DFT results

PET-OMAD-S (machine-learned potential) gives the (10-10) face of Ta2NbP3 [No. 155] (slab thickness = 4.9 Å) a surface formation energy of 2.38 J/m2.
HSE03 predicts that the (001) surface of Ru3Rh2CoAl6 [Immm] (12.5 Å film) (remark: doubtful: it includes the strain energy of another functional's geometry) has a surface formation energy of 2.40 J/m2.
HISS+SOC predicts that the (110) surface of MgCd2Se3 [C2/m] (11.2 Å film) (remark: doubtful: it includes the strain energy of another functional's geometry) has a surface formation energy of 0.43 J/m2.
AM05 gives the (100) face of Na2LiPSe4 [No. 82] (slab thickness = 7.1 Å) (remark: doubtful: it includes the strain energy of another functional's geometry) a surface formation energy of 0.19 J/m2.
hybrid DFT (HSE06) predicts that the (110) surface of TiNiAg [I4mm] (8.9 Å film) (remark: doubtful: it includes the strain energy of another functional's geometry) has a surface formation energy of 1.69 J/m2.
DFT (r2SCAN) gives the (100) face of RbLiWO4 [No. 82] (slab thickness = 14.4 Å) a surface formation energy of 0.33 J/m2.
hybrid DFT (HSE06) predicts that the (100) face of La2Ir2Cu [No. 71] (slab thickness = 6.4 Å) (remark: doubtful: it includes the strain energy of another functional's geometry) has a surface formation energy of 1.17 J/m2.
SevenNet-l3i5 (machine-learned potential) predicts that the (110) face of ZnO (zinc oxide) [No. 108] (slab thickness = 13.5 Å) has a surface formation energy of 0.86 J/m2.
SCAN+rVV10 gives the (110) face of Pb3SeTe2 [No. 129] (slab thickness = 9.6 Å) (remark: doubtful: it includes the strain energy of another functional's geometry) a surface formation energy of 0.25 J/m2.
DFT (r2SCAN) gives the (001) face of Pu (plutonium) [No. 70] (slab thickness = 10.5 Å) a surface formation energy of 2.47 J/m2.
r²SCAN+rVV10 predicts that the (10-10) face of Cs3F2Cl [No. 164] (slab thickness = 7.6 Å) has a surface formation energy of 0.41 J/m2.
SOGGA predicts that the (100) face of Mg2Cd3S5 [No. 119] (slab thickness = 8.2 Å) (remark: doubtful: it includes the strain energy of another functional's geometry) has a surface formation energy of 0.50 J/m2.
DFT (PBEsol) predicts that the (100) face of Rb3O4F [No. 139] (slab thickness = 6.1 Å) has a surface formation energy of 0.31 J/m2.
hybrid DFT (HSE06) gives the (11-20) surface of Sc4Pt2AgZn [R-3m] (11.6 Å film) (remark: doubtful: it includes the strain energy of another functional's geometry) a surface formation energy of 1.26 J/m2.
r²SCAN+D3(BJ)-ATM predicts that the (101) surface of Nb5Al3 [I4/mcm] (9.1 Å film) has a surface formation energy of 2.51 J/m2.
SevenNet-l3i5 (machine-learned potential) predicts that the (100) face of LaNiRuGe2 [No. 119] (slab thickness = 6.1 Å) has a surface formation energy of 1.18 J/m2.
hybrid DFT (HSE06) predicts that the (010) face of Sc2S3 (scandium(III) sulfide) [No. 15] (slab thickness = 10.8 Å) has a surface formation energy of 0.45 J/m2.
BLYP+U predicts that the (010) face of CrAs2 (chromium diarsenide) [No. 36] (slab thickness = 22.7 Å) (remark: doubtful: it includes the strain energy of another functional's geometry) has a surface formation energy of 0.20 J/m2.
r²SCAN+D4 predicts that the (110) face of Rb2TeO2F4 [No. 12] (slab thickness = 10.4 Å) has a surface formation energy of 0.26 J/m2.
DFT (LDA) predicts that the (10-10) face of Zr2N [No. 164] (slab thickness = 8.5 Å) (remark: doubtful: it includes the strain energy of another functional's geometry) has a surface formation energy of 2.67 J/m2.
MS-PBEl gives the (100) face of La4BBrCl4 [No. 12] (slab thickness = 8.6 Å) (remark: doubtful: it includes the strain energy of another functional's geometry) a surface formation energy of 0.06 J/m2.
hybrid DFT (HSE06) gives the (110) face of Pt2Ni3 [No. 139] (slab thickness = 7.6 Å) (remark: doubtful: it includes the strain energy of another functional's geometry) a surface formation energy of 1.74 J/m2.
r²SCAN+rVV10+SOC gives the (10-11) surface of AuAg [P-3m1] (9.6 Å film) (remark: doubtful: it includes the strain energy of another functional's geometry) a surface formation energy of 1.33 J/m2.
r²SCAN+rVV10 predicts that the (10-10) face of Ni2AgIn2 [No. 164] (slab thickness = 11.2 Å) (remark: doubtful: it includes the strain energy of another functional's geometry) has a surface formation energy of 1.61 J/m2.